{"formula": "Au adatom on the mixed Al–Au termination of P21/m AuAl(101̄)", "case": "ideally truncated crystal, lowest-energy surface termination, cell angle beta of 92 degrees", "xc": "r2SCAN", "remark": "this method missed its lab check on pure metals' adatoms; may depend on the cell's size; this ideal face wouldn't be stable in equilibrium", "Em (∥ [010]) [eV]": 0.46, "diffusion barrier along [010] measured from the lowest-energy metastable state on the pathway [eV]": 0.14}
{"formula": "an isolated pair of neutral Si and Sn atoms", "case": "lowest electronic state found, relative to the separate atoms", "xc": "scalar-relativistic MP2", "remark": "not checked against measurements", "interaction energy ΔE_int at 0.7 Å [eV]": 472.2, "interaction energy ΔE_int at 0.8 Å [eV]": 286.3, "interaction energy ΔE_int at 0.9 Å [eV]": 174.7, "interaction energy ΔE_int at 1 Å [eV]": 109.4, "interaction energy ΔE_int at 1.1 Å [eV]": 70.26, "interaction energy ΔE_int at 1.2 Å [eV]": 45.95}
{"formula": "Ni atom adsorbed on the surface of a freestanding 1T-ZrS₂ monolayer", "xc": "HSE06", "remark": "such sites, shapes and spins missed their lab check", "elevation of the nickel atom above the sheet's outer plane of atoms with charge -2 [angstrom]": 0.26, "Bader partial charge on the Ni atom, cell charge -2 [e]": 0.11}
{"formula": "gaseous TaMe4", "case": "name: tetramethyltantalum", "xc": "binary-encounter-Bethe (BEB) theory on Hartree-Fock orbitals with an ωB97M-V threshold", "remark": "not checked against measurements; Hartree-Fock's electronic state may differ from DFT's; a structure keeps a stray imaginary mode", "maximum total EI cross section [Å²]": 17.7, "electron energy at the peak of the ionisation cross section [eV]": 70}
{"formula": "fluorinated α-Al2O3(0001), with 15.3 bridging F per nm², after replacing 2.9 O per nm² by 2 F each", "case": "removal of one surface atom as AlF3(g), 1.37 nm² cell", "xc": "r2SCAN+rVV10", "remark": "not checked against measurements; a rebuilt layer, which a real surface needn't reach; an upper bound", "energy of removal at the most favourable site found, using surface ligands where any are needed [eV]": 2.94}
{"formula": "formation of surface-bound cyclopentadienyl and SiH₃ from adsorbed cyclo[CH(SiH₃)CHCHCHCH] on the Ni termination of δ-Ni₂Si(100) (lattice constants b < a < c)", "xc": "r2SCAN+rVV10//rev-vdW-DF2", "remark": "not checked against measurements", "reaction energy E_rxn, non-interacting separate adsorbates [eV]": -0.36}
{"formula": "the reaction RuCl(CO)* → Ru(CO)* + Cl* on Al-terminated RuAl(100)", "xc": "rev-vdW-DF2", "remark": "this method missed its lab check", "Ea from the adsorbed reactant [eV]": 0.35}
{"formula": "(0001) generalized stacking fault at a displacement of ½ × 1/3[11̄00] in random hcp Ti₀.₈₃₃Al₀.₁₆₇", "case": "no segregation", "xc": "RPBE on r2SCAN geometries", "remark": "not checked against measurements", "generalised stacking fault energy [mJ/m²]": 294}
{"formula": "bare cubic TaN(100), distorted", "case": "surface Ta atom (bonded to 5 N, and to O of the adsorbate; 0.6 Å below the adsorbate-free surface's top heavy atom) beside intact adsorbed H2O2, coverage 0.65 per nm²", "xc": "RPBE ΔSCF on r2SCAN+rVV10 geometries", "remark": "its lab check passed, but had no case like this; the thin slab distorts; the surface is metastable, as it has a lower form; the slab is probably too thin, so it may be 0.4 eV off; at best metastable, as a reacted form is lower", "Ta 4f7/2 BE shift from the substrate signal [eV]": -0.17}
{"formula": "gas-phase reaction Hf(OMe)4 → HfH(OMe)3 + HCHO", "xc": "PBE0-D3(BJ)", "size of the imaginary frequency along the reaction coordinate at the transition state [cm^-1]": 200, "length of the C-H bond being cleaved at the first-order saddle point [angstrom]": 2.475, "length of the Hf-O bond being cleaved at the first-order saddle point [angstrom]": 2.622, "forming Hf-H bond length in the transition state [angstrom]": 1.883}
{"formula": "the reaction SiOC(CF3)(CHC(CF3)(O))* → hfac* + Si* on Rh(111)", "case": "hfac: hexafluoroacetylacetonate", "xc": "r2SCAN+rVV10//rev-vdW-DF2", "remark": "not checked against measurements; the slab's lower magnetic state isn't used", "reaction energy E_rxn, non-interacting separate adsorbates [eV]": 0.30}
{"formula": "removal of one neutral fluorine atom from MoOF₂⁺ in vacuum to leave MoOF⁺", "xc": "ωB97M-V//ωB97X-D3(BJ)", "remark": "not checked against measurements", "dissociation energy (T = 0 K) [eV]": 4.36}
{"formula": "lone Mo adatom on the Pd-alloyed Co(0001) surface, with Pd in 25% of top-layer sites", "xc": "RPBE", "remark": "functionals disagree on its spin; the added element's arrangement is assumed", "nearest-neighbour distance to Co at the preferred adsorption site [angstrom]": 2.25, "adatom height at the lowest-energy site, relative to the outermost atom of the clean surface [angstrom]": 1.33, "Bader charge in the most favourable adsorption site [e]": 0.42, "absolute Hirshfeld spin moment of the adatom at its most stable site [μB]": 1.15}
{"formula": "Ge substituted at the Ti position in non-crystalline Ti₄₂C₁₇N₄₁", "case": "averaged over the different sites", "xc": "r2SCAN", "remark": "not checked against measurements; a learned potential made the glass; some hops end in hardly any well; some hops differ from the host atom's; sites were chosen for an easy hop of the host's atom", "excess activation energy of vacancy-mediated hopping over Ti's own (hop barrier difference less vacancy binding) [eV]": -1.05}
{"formula": "polar orthorhombic (Pca21) ZrO2 with Se on 6.25% of the anion sites", "case": "at zero stress, Zr₃₂O₆₀Se₄ supercell without domain walls, tensor axes: 1 long axis, 3 along P (P = 0 in fluorite)", "xc": "LDA", "remark": "not checked against measurements", "elastic tensor component C11 [GPa]": 375, "elastic tensor component C22 [GPa]": 360, "elastic tensor component C33 [GPa]": 284, "elastic tensor component C23 [GPa]": 118, "elastic tensor component C13 [GPa]": 120, "elastic tensor component C12 [GPa]": 158}
{"formula": "ordered Hf₀.₅Zr₀.₅O₂", "sg": "Pc", "case": "Ge_Hf, polar orthorhombic phase, Hf and Zr in alternate (001) planes, charge -1, spin 1/2, about C1 symmetry, nucleus: O with 1 Ge at 1.93 Å, 1 Hf at 2.07 Å and 1 Zr at 2.19 Å, 1.93 Å from the atom with the most spin", "xc": "r2SCAN on HSE06 geometries", "remark": "this charge is never the stable one", "CQ(¹⁷O) [MHz]": -3.70, "Voronoi atomic spin population ρ [electrons]": 0.073}
{"formula": "the gas-phase dissociation AlCl(NHtBu) → Al(NHtBu) + Cl", "xc": "r2SCAN-D4//ωB97X-D3(BJ)", "remark": "not checked against measurements", "bond dissociation energy at 0 K [eV]": 3.67}
{"formula": "211 MAX phase AlTa₂C", "xc": "r2SCAN", "remark": "not checked against measurements", "Sharvin conductance per unit area through the (0001) plane [×10¹⁵ S/m²]": 0.240, "Sharvin conductance per unit area through the (101̄0) plane [×10¹⁵ S/m²]": 0.639, "Sharvin conductance per unit area through the (112̄0) plane [×10¹⁵ S/m²]": 0.656, "Sharvin conductance per unit area through the (101̄1) plane [×10¹⁵ S/m²]": 0.631, "average Sharvin conductance per unit area over all plane orientations [×10¹⁵ S/m²]": 0.543}
{"formula": "gas-phase dissociation SiMe2(NHSiMe3) → SiMe(NHSiMe3) + CH3", "xc": "B2GP-PLYP-D3(BJ)//ωB97X-D3(BJ)", "remark": "not checked against measurements", "bond dissociation energy at 0 K [eV]": 2.13}
{"formula": "free pair of neutral carbon and xenon atoms", "case": "lowest electronic state found, relative to the separated-atom limit", "xc": "scalar-relativistic CCSD(T)", "remark": "not checked against measurements", "interaction energy ΔE_int at 0.45 Å [eV]": 946.3, "interaction energy ΔE_int at 0.5 Å [eV]": 710.0, "interaction energy ΔE_int at 0.6 Å [eV]": 412.0, "interaction energy ΔE_int at 0.7 Å [eV]": 251.9, "interaction energy ΔE_int at 0.8 Å [eV]": 163.2, "interaction energy ΔE_int at 0.9 Å [eV]": 109.2}
{"formula": "free-standing (100) slab of tetragonal (P42/nmc) ZrO₂ with 8 cation layers", "case": "top and bottom surfaces each with 1 additional O bonded as peroxide per 37 Å² in-plane cell, indices in the 3.6 × 3.6 × 5.2 Å basis", "xc": "r2SCAN+rVV10", "remark": "not checked against measurements; it may have no barrier to the lower form; only metastable; the k-mesh can miss a band edge", "E_vac − E_CBM(bulk) averaged over both faces [eV]": 2.37}
{"formula": "reaction Ru(C2H5)Cp(CO)2* → RuCp(CO)2* + C2H5* on Ru(0001) precovered with 3.8 NH per nm²", "case": "simulation cell of 1.59 nm² in the surface plane", "xc": "harmonic transition-state theory on optB88-vdW//rev-vdW-DF2", "remark": "the same calculation in rev-vdW-DF2 missed its lab check on clean surfaces' barriers; may be too fast, as any rise to the separated fragments isn't counted", "lg(k_fwd/s⁻¹) at 200 °C": 6.2, "lg(k_fwd/s⁻¹) at 300 °C": 7.5, "lg(k_fwd/s⁻¹) at 400 °C": 8.5, "log10 of the probability of reaction per impinging gas molecule at 300 °C, provided the layer does not block it": 0.0}
{"formula": "CH₂CNH on Si-terminated NiSi₂(111)", "xc": "rev-vdW-DF2", "remark": "this method missed its lab check", "adsorbate binding energy (negative = attractive) [eV]": -2.02, "ΔE_form with CH₄, NH₃ and H₂ gases as the energy reference [eV]": 2.28}
{"formula": "Co(CO)₃(NO) on bare C54-phase TiSi₂(001)", "case": "undissociated, 0.64 molecules/nm²", "xc": "r2SCAN+rVV10", "remark": "partly dissociated, with a bond stretched by over 18%; the thin slab distorts; the surface is metastable, as it has a lower form; at best metastable, as a reacted form is lower in r2SCAN+rVV10", "substrate deformation energy E_def,sub [eV]": 0.68, "distortion energy of the adsorbate, E_dist,ads [eV]": 5.11, "interaction energy between the distorted adsorbate and distorted surface [eV]": -10.09, "Ec^nl contribution to E_ads [eV]": -0.60}